Task: estimate the r2SCAN+U+rVV10 result for monoclinic Cs2CrCl4F2 (space group C2/m).
Answer: electric field gradient Vzz at F 8.60 ×10²¹ V/m² and F quadrupolar asymmetry parameter ηQ 0.76

Q: What does r²SCAN give for trigonal Nb10Sn7 (space group P-31m)?
A: The L* (CIELAB colour) is 76, the CIELAB a* is 0.00, the b* coordinate in CIELAB colour space is 3 and the C* (CIELAB color) is 3.

Q: What does r2SCAN+U give for PbLaFe2O6 (space group Imm2)?
A: The maximum ρλ over the transport axes is 46.3 ×10⁻¹⁶ Ω m² and the charge-current spin polarization Pj is 100 %.

Task: estimate the r²SCAN result for orthorhombic Au4InSn5 (space group Immm).
Answer: free-carrier plasma frequency 5.14 eV, √⟨v_F²⟩ 8.44 ×10⁵ m/s, product of electrical resistivity ρ and carrier mean free path λ 16.5 ×10⁻¹⁶ Ω m², lowest Drude plasma frequency 4.55 eV, maximum plasma frequency 6.03 eV and product of bulk resistivity and mean free path (ρ0λ) along the optimal axis 12.8 ×10⁻¹⁶ Ω m²

Task: estimate the r²SCAN result for tetragonal WPdPt14 (space group P4/mmm).
Answer: ⟨q_Bader⟩(W) 1.48 e, ⟨q_Bader⟩(Pd) 0.18 e and ⟨q_Bader⟩(Pt) -0.12 e

Q: What does r²SCAN give for tetragonal Fe5ZnGa2 (space group I4/mmm)?
A: The imaginary dielectric function ε2 (interband only) at 3 eV is 10 and the imaginary dielectric function ε2 (interband only) at 5 eV is 7.7.

Task: estimate the r²SCAN result for cubic YZr3N4 (space group Pm-3m).
Answer: mean atoms-in-molecules (AIM) basin volume for Y 11.7 Å³, mean atoms-in-molecules (AIM) basin volume for Zr 11.9 Å³ and mean atoms-in-molecules (AIM) basin volume for N 13.3 Å³

Task: estimate the r²SCAN result for orthorhombic FeNi5 (space group Cmmm).
Answer: second-order elastic constant C44 150 GPa, second-order elastic constant C55 150 GPa and second-order elastic constant C66 145 GPa

Q: What does r²SCAN give for monoclinic BaMoO3(SeO3) (space group P21/c)?
A: The Pugh ratio (K/G) is 2.10, the longitudinal sound velocity vL is 4.32 km/s, the transverse wave speed cT is 2.33 km/s, the Debye-averaged speed of sound is 2.60 km/s, the Debye temperature is 315 K and the theoretical minimum κL is 0.83 W m-1 K-1.

Q: What does r²SCAN give for Nb5Ga2Ge (space group I4/mcm)?
A: The 400–700 nm absorption cross section per volume of a sphere in water in the small-particle limit is 12 μm²/μm³ and the 700–1350 nm absorption cross section per volume of a sphere in water in the small-particle limit is 4.7 μm²/μm³.

Q: What does r2SCAN+rVV10 give for hexagonal Na3Sr3Sb2As (space group P-62m)?
A: The effective hole mass parallel to the ab plane is 1.7 mₑ and the mh* (∥ c) is 0.15 mₑ.

Q: What does r²SCAN give for orthorhombic SrBeAs2 (space group Fmm2)?
A: The imaginary dielectric function ε2 (interband only) at 0.5 eV is 27, the imaginary dielectric function ε2 (interband only) at 0.75 eV is 27, the imaginary dielectric function ε2 (interband only) at 1 eV is 21, the imaginary dielectric function ε2 (interband only) at 1.25 eV is 7.4, the imaginary dielectric function ε2 (interband only) at 1.5 eV is 4.0 and the imaginary dielectric function ε2 (interband only) at 2 eV is 5.2.

Q: What does r²SCAN give for cubic Rb2KInF6?
A: The 4p orbital population per Rb atom (occupied states) is 6.0, the occupied Rb 4p band center relative to the valence band maximum is -7.31 eV, the 3p orbital population per K atom (occupied states) is 6.0, the occupied K 3p band center relative to the valence band maximum is -8.77 eV, the 5s orbital population per In atom (occupied states) is 0.4 and the occupied In 5s band center relative to the valence band maximum is -3.39 eV.

Task: estimate the r2SCAN+rVV10 result for tetragonal Y5Sb4Te (space group I4/mmm).
Answer: 400–700 nm absorption cross section per volume of a sphere in water in the small-particle limit 12 μm²/μm³ and 700–1350 nm absorption cross section per volume of a sphere in water in the small-particle limit 4.7 μm²/μm³

Q: What does r²SCAN give for orthorhombic Mg4Ga (space group Imma)?
A: The formation energy is 0.01 eV/atom.

Task: estimate the r²SCAN result for Tl2W2O7 (space group P21/c).
Answer: 2p orbital population per O atom (occupied states) 4.8 and occupied O 2p band center relative to the valence band maximum -3.02 eV

Q: What does r²SCAN give for CaCu2Zn10 (space group Fmmm)?
A: The mean atoms-in-molecules (AIM) basin volume for Ca is 13.3 Å³, the mean atoms-in-molecules (AIM) basin volume for Cu is 13.8 Å³ and the mean atoms-in-molecules (AIM) basin volume for Zn is 15.2 Å³.

Q: What does r2SCAN+U give for monoclinic KV3O7 (space group C2/m)?
A: The mh* (∥ b) is 2.3 mₑ and the hole effective mass along a is 35 mₑ.

Q: What does r²SCAN give for La8RuIrPd2 (space group P2/m)?
A: The mean atoms-in-molecules (AIM) basin volume for La is 29.8 Å³, the mean atoms-in-molecules (AIM) basin volume for Ru is 35.3 Å³, the mean atoms-in-molecules (AIM) basin volume for Ir is 38.2 Å³ and the mean atoms-in-molecules (AIM) basin volume for Pd is 38.9 Å³.

Task: estimate the r²SCAN result for monoclinic Ba2PbIrO6 (space group C2/m).
Answer: 5p orbital population per Ba atom (occupied states) 5.9, occupied Ba 5p band center relative to the valence band maximum -11.81 eV, 6s orbital population per Pb atom (occupied states) 1.8, occupied Pb 6s band center relative to the valence band maximum -5.99 eV, 6p orbital population per Pb atom (occupied states) 1.0 and occupied Pb 6p band center relative to the valence band maximum -4.32 eV

Task: estimate the r²SCAN result for orthorhombic Y3CuZn (space group Cmcm).
Answer: ⟨q_Bader⟩(Y) 1.15 e, ⟨q_Bader⟩(Cu) -1.67 e and ⟨q_Bader⟩(Zn) -1.69 e

Task: estimate the r²SCAN result for tetragonal Ca2LaAlO (space group P4/mmm) (remark: metallic, and in good metals electrons carry most of the heat).
Answer: Pugh ratio (K/G) 1.37, longitudinal sound velocity vL 5.71 km/s, transverse wave speed cT 3.47 km/s, Debye-averaged speed of sound 3.84 km/s, Debye temperature 398 K and theoretical minimum κL 0.86 W m-1 K-1

Task: estimate the r²SCAN result for hexagonal CaYNi8C2 (space group P6/mmm).
Answer: maximum ρλ over the transport axes 17.8 ×10⁻¹⁶ Ω m²

Task: estimate the r²SCAN result for tetragonal SrHfZrIr2 (space group I-4m2).
Answer: 400–700 nm absorption cross section per volume of a sphere in water in the small-particle limit 14 μm²/μm³ and 700–1350 nm absorption cross section per volume of a sphere in water in the small-particle limit 7.9 μm²/μm³

Task: estimate the r²SCAN result for tetragonal BaCaLa2Ir (space group P4/mmm).
Answer: free-carrier plasma frequency 2.58 eV, √⟨v_F²⟩ 3.65 ×10⁵ m/s, product of electrical resistivity ρ and carrier mean free path λ 28.6 ×10⁻¹⁶ Ω m², lowest Drude plasma frequency 2.55 eV, maximum plasma frequency 2.65 eV and product of bulk resistivity and mean free path (ρ0λ) along the optimal axis 25.2 ×10⁻¹⁶ Ω m²

Task: estimate the r2SCAN+U result for rhombohedral MgCoF6 (space group R-3).
Answer: absolute value of eQV_zz/h at the cobalt nucleus 143 MHz, highest nuclear quadrupole resonance frequency of cobalt 30.6 MHz, electric field gradient Vzz at F 19.2 ×10²¹ V/m² and F quadrupolar asymmetry parameter ηQ 0.06

Q: What does r²SCAN give for Ba2Ta6O15(SeO3)2 (space group C2/m)?
A: The energy separation ΔE to the next valence band is 0.02 eV.

Task: estimate the r²SCAN result for LaMg6In4 (space group P-6m2).
Answer: Re εr at 633 nm wavelength -9.9 and imaginary permittivity ε″ at 633 nm 25

Task: estimate the r²SCAN result for monoclinic CaCuP4O12 (space group C2/c).
Answer: incompressibility 39 GPa

Q: What does r2SCAN+U+rVV10 give for monoclinic Na3MoBr7 (space group Cm)?
A: The mh* (∥ b) is 12 mₑ and the effective hole mass along a direction tilted 26° from the c axis is 16 mₑ.

Q: What does r2SCAN+rVV10 give for monoclinic C8H17N3O4 (space group P21)?
A: The formation energy is -0.38 eV/atom.

Q: What does r2SCAN+rVV10 give for triclinic magnesium indium sulfide (MgIn2S4) (space group P-1)?
A: The in-plane effective electron mass m*e,∥ is 0.23 mₑ, the density-of-states mass of conduction electrons is 0.23 mₑ, the Nc at room temperature is 2.7e+18 cm^-3, the E_CB2 − E_CB1 is 0.67 eV, the hole effective mass is 1.9 mₑ and the mh* (∥ layers) is 1.3 mₑ.